DFT results

r²SCAN+rVV10 gives CaLa4Se5 (I4/m, No. 87) a product of resistivity and electron mean free path along the least favourable axis of 21.6 ×10⁻¹⁶ Ω m².

r²SCAN gives Cu2InSnS4 (I-42m, No. 121) a product of resistivity and electron mean free path along the least favourable axis of 68.9 ×10⁻¹⁶ Ω m².

r²SCAN predicts that Sc2GaGe (Amm2, No. 38) has a product of resistivity and electron mean free path along the least favourable axis of 40.3 ×10⁻¹⁶ Ω m².

r²SCAN gives NiPt2B (Pnma, No. 62) a product of resistivity and electron mean free path along the least favourable axis of 15.1 ×10⁻¹⁶ Ω m² and a spin polarization P of the electric current of 2 %.

r²SCAN gives Nb5V2Mo5 (C2/m, No. 12) a product of resistivity and electron mean free path along the least favourable axis of 8.96 ×10⁻¹⁶ Ω m².

r²SCAN gives Ag6Zn6Sn (Immm, No. 71) a product of resistivity and electron mean free path along the least favourable axis of 18.8 ×10⁻¹⁶ Ω m².

r²SCAN gives RhPd8Ag2 (C2/m, No. 12) a product of resistivity and electron mean free path along the least favourable axis of 13.2 ×10⁻¹⁶ Ω m² and a spin polarization P of the electric current of 59 %.

r²SCAN predicts that Ca2MgIn (Cmcm, No. 63) has a product of resistivity and electron mean free path along the least favourable axis of 33.5 ×10⁻¹⁶ Ω m².

r²SCAN+rVV10 gives K2YPaSe4 (P2/m, No. 10) a product of resistivity and electron mean free path along the least favourable axis of 231 ×10⁻¹⁶ Ω m².

r²SCAN gives Zr3RuAl3Si2 (P-62m, No. 189) a product of resistivity and electron mean free path along the least favourable axis of 29.0 ×10⁻¹⁶ Ω m² and a spin polarization P of the electric current of -6 %.

r²SCAN gives WNi9Ge2 (P4/mmm, No. 123) a product of resistivity and electron mean free path along the least favourable axis of 31.7 ×10⁻¹⁶ Ω m².

r²SCAN predicts that Y3ZnAl3Si2 (P-62m) has a product of resistivity and electron mean free path along the least favourable axis of 30.1 ×10⁻¹⁶ Ω m².

r²SCAN gives MgAuGa (P-62m, No. 189) a product of resistivity and electron mean free path along the least favourable axis of 16.0 ×10⁻¹⁶ Ω m².

r²SCAN predicts that Mg6Ir (Cmcm, No. 63) has a product of resistivity and electron mean free path along the least favourable axis of 20.8 ×10⁻¹⁶ Ω m².

r²SCAN predicts that Y3ZnGe3 (C2/m, No. 12) has a product of resistivity and electron mean free path along the least favourable axis of 57.8 ×10⁻¹⁶ Ω m² and a spin polarization P of the electric current of 0.0 %.

r²SCAN predicts that Ba3Rh8B6 (Fmmm, No. 69) has a product of resistivity and electron mean free path along the least favourable axis of 31.4 ×10⁻¹⁶ Ω m².

r²SCAN predicts that PtCu4Zn5 (P4/mmm) has a product of resistivity and electron mean free path along the least favourable axis of 11.5 ×10⁻¹⁶ Ω m².

r²SCAN gives Y3MgPt12 (P4/mmm, No. 123) a product of resistivity and electron mean free path along the least favourable axis of 19.2 ×10⁻¹⁶ Ω m².

r²SCAN gives CrIr4CuGa2 (P4/mmm, No. 123) a product of resistivity and electron mean free path along the least favourable axis of 24.1 ×10⁻¹⁶ Ω m².

r²SCAN predicts that Ca5P3 (P63/mcm) has a product of resistivity and electron mean free path along the least favourable axis of 688 ×10⁻¹⁶ Ω m² and a spin polarization P of the electric current of -11 %.

r²SCAN gives Mg3PdZn (C2/m, No. 12) a product of resistivity and electron mean free path along the least favourable axis of 12.6 ×10⁻¹⁶ Ω m².

r²SCAN gives V12Rh3Pt (Pmmm, No. 47) a product of resistivity and electron mean free path along the least favourable axis of 14.3 ×10⁻¹⁶ Ω m².

r²SCAN predicts that Sc3Mg2Pd (Cmmm, No. 65) has a product of resistivity and electron mean free path along the least favourable axis of 27.8 ×10⁻¹⁶ Ω m².

r²SCAN gives La4Zn3Si (P4/mmm) a product of resistivity and electron mean free path along the least favourable axis of 28.4 ×10⁻¹⁶ Ω m².